When a silicon substitutional on nitrogen (site 1 of 2) in BN in P6̄m2 (1/24 substitution) is calculated with rVV10, the total magnetic moment per cell is 1 μ_B and the highest spin moment of any atom is 0.122 μ_B.

We ran r2SCAN meta-GGA on the neutral phosphorus vacancy (3-fold site) in AlB₃N₂P₂ in Cm (periodic cell with 32 atoms) and found that its total magnetic moment per cell is 1 μ_B and its highest spin moment of any atom is 0.138 μ_B.

When N substituting for O (3-fold site) in Ca4Al6O13 in I-43m (3.85% N) is calculated with DFT (PBEsol), the total magnetic moment per cell is 1 μ_B and the highest spin moment of any atom is 0.566 μ_B.

When a neutral Zn vacancy in MgZn2O3 in I-4m2 (30-atom cell) is calculated with vdW-DF-cx, the total magnetic moment per cell is 2 μ_B and the highest spin moment of any atom is 0.317 μ_B.

When a neutral Ti vacancy in rutile TiO2 in P42/mnm (24-atom cell) is calculated with TPSS, the total magnetic moment per cell is 4 μ_B and the highest spin moment of any atom is 0.834 μ_B.

When the neutral magnesium vacancy in wurtzite MgTe (periodic cell with 36 atoms) is calculated with HSE06 hybrid DFT (remark: doubtful), the total magnetic moment per cell is 2 μ_B.

When a bismuth substitutional on tin in SnSi₂O₆ in C2 (1/4 substitution) is calculated with DFT (PBEsol), the total magnetic moment per cell is 0.999 μ_B and the highest spin moment of any atom is 0.165 μ_B.

We ran DFT-LDA on Si substituting for N in H4NF in P63mc (1 in 6) and found that its total magnetic moment per cell is 1 μ_B and its highest spin moment of any atom is 0.098 μ_B.

We ran DFT-LDA on neutral antisite arsenic on the gallium sublattice (site 3 of 5) in Ga₅P₂As₃ in Cm (periodic cell with 30 atoms) and found that its total magnetic moment per cell is 0.000 μ_B and its highest spin moment of any atom is 0.000 μ_B.

We ran r2SCAN meta-GGA on a magnesium substitutional on lithium (site 1 of 2) in Li₂TaNbO₆ in R3 (1/8 substitution) (remark: doubtful) and found that its total magnetic moment per cell is 0.001 μ_B and its highest spin moment of any atom is 0.000 μ_B.

When a mercury substitutional on indium (4-fold site) in Ca₂In₂O₅ in Ima2 (1/8 substitution) is calculated with DFT (PBE) (remark: doubtful: the moment doesn't fit the electron count, so bands are partly filled on this k-mesh), the total magnetic moment per cell is 0.576 μ_B and the highest spin moment of any atom is 0.069 μ_B.

We ran DFT (PBE) on the neutral indium vacancy (site 2 of 3) in InGaN₂ in P3m1 (periodic cell with 36 atoms) and found that its total magnetic moment per cell is 3 μ_B and its highest spin moment of any atom is 0.500 μ_B.

When a gallium substitutional on titanium in Sr₃HfTi₂O₉ in Cmmm (1/4 substitution) is calculated with r2SCAN meta-GGA, the total magnetic moment per cell is 0.986 μ_B and the highest spin moment of any atom is 0.079 μ_B.

When a tellurium substitutional on arsenic (next to 3 Al and 1 Ga) in Ga₂Al₂PAs₃ in P3m1 (with 16.7% tellurium) is calculated with PBE+D3(BJ) (remark: doubtful: the moment doesn't fit the electron count, so bands are partly filled on this k-mesh), the total magnetic moment per cell is 0.656 μ_B and the highest spin moment of any atom is 0.373 μ_B.

We ran DFT-LDA on a bismuth substitutional on tellurium in WMoSe₂Te₂ in P6̄m2 (12.5% Bi doping, +1.2% biaxial strain in the (0001) plane) (remark: doubtful: the smearing may have much effect on the result) and found that its total magnetic moment per cell is 0.000 μ_B and its highest spin moment of any atom is 0.000 μ_B.

When a silver substitutional on mercury (site 1 of 2) in CdHg₂S₃ in P3m1 (1/8 substitution) is calculated with DFT (PBEsol) (remark: doubtful), the total magnetic moment per cell is 0.415 μ_B and the highest spin moment of any atom is 0.056 μ_B.

When a mercury substitutional on aluminum (site 2 of 3) in In₂GaAl₃N₆ in P3m1 (1/9 substitution) is calculated with DFT (PBE) (remark: doubtful: the moment doesn't fit the electron count, so bands are partly filled on this k-mesh), the total magnetic moment per cell is 0.525 μ_B and the highest spin moment of any atom is 0.072 μ_B.

When an aluminum substitutional on silicon in SnGe₃Si₂N₈ in Imm2 (1/4 substitution) is calculated with PW91 (remark: doubtful), the total magnetic moment per cell is 0.333 μ_B and the highest spin moment of any atom is 0.029 μ_B.

We ran PBE+U on a fluorine substitutional on oxygen (site 1 of 3) in HfTi₃O₈ in C222 (1/24 substitution) (remark: doubtful) and found that its total magnetic moment per cell is 0.000 μ_B and its highest spin moment of any atom is 0.001 μ_B.

When a germanium substitutional on aluminum (site 1 of 3) in Al₂O₃ in R3̄ (with 6.25% germanium) is calculated with DFT (PBEsol), the total magnetic moment per cell is 0.998 μ_B and the highest spin moment of any atom is 0.356 μ_B.

We ran r2SCAN+D3(BJ) on Sn substituting for Al (site 2 of 3) in GaAl3O6 in R3 (16.7% Sn) (remark: doubtful) and found that its total magnetic moment per cell is 0.440 μ_B and its highest spin moment of any atom is 0.163 μ_B.

When a nitrogen substitutional on oxygen (site 3 of 3) in SiO₂ in Ima2 (with 6.25% nitrogen) is calculated with PW91, the total magnetic moment per cell is 1 μ_B and the highest spin moment of any atom is 0.704 μ_B.

We ran DFT (PBE) on the neutral vanadium vacancy in zircon-type LuVO₄ (periodic cell with 36 atoms) and found that its total magnetic moment per cell is 5 μ_B and its highest spin moment of any atom is 1.006 μ_B.

When Fe substituting for Sn in a sheet of SnSb2Te4 (1 in 4) is calculated with DFT (PBEsol), the total magnetic moment per cell is 4 μ_B and the highest spin moment of any atom is 3.059 μ_B.

When a neutral lanthanum interstitial in LaYNb₂O₈ in C2 (periodic cell with 24 atoms) is calculated with DFT (PBE) (remark: doubtful), the total magnetic moment per cell is 0.080 μ_B and the highest spin moment of any atom is 0.021 μ_B.

We ran r2SCAN meta-GGA on the neutral oxygen vacancy (6-fold site) in double perovskite Sr₂ZnMoO₆ in I4/m (periodic cell with 30 atoms) and found that its total magnetic moment per cell is 2 μ_B.

When the neutral tungsten vacancy in WMoO₆ in P4mm (periodic cell with 32 atoms) is calculated with DFT (PBE), the total magnetic moment per cell is 3.998 μ_B and the highest spin moment of any atom is 1.609 μ_B.

We ran DFT (PBEsol) on the neutral cadmium vacancy (site 2 of 6) in Cd₂SSe in P3m1 (periodic cell with 36 atoms) (remark: doubtful) and found that its total magnetic moment per cell is 0.389 μ_B and its highest spin moment of any atom is 0.051 μ_B.

When the neutral magnesium vacancy (site 2 of 2) in Mg₃Zn₂O₅ in C2/m (periodic cell with 30 atoms) is calculated with rSCAN (remark: doubtful), the total magnetic moment per cell is 2 μ_B.

We ran PBE+D3 on B substituting for C in otavite (CdCO3) in R-3c (25% B) (remark: doubtful) and found that its total magnetic moment per cell is 0.440 μ_B and its highest spin moment of any atom is 0.113 μ_B.

We ran optB88-vdW on a cadmium substitutional on boron in cristobalite-type BPO₄ in I4̄ (1/5 substitution) and found that its total magnetic moment per cell is 1 μ_B and its highest spin moment of any atom is 0.094 μ_B.

When the neutral cadmium vacancy (site 3 of 3) in Cd₅ZnSe₆ in R3 (periodic cell with 24 atoms) is calculated with r2SCAN meta-GGA (remark: doubtful: the moment doesn't fit the electron count, so bands are partly filled on this k-mesh), the total magnetic moment per cell is 1.482 μ_B and the highest spin moment of any atom is 0.201 μ_B.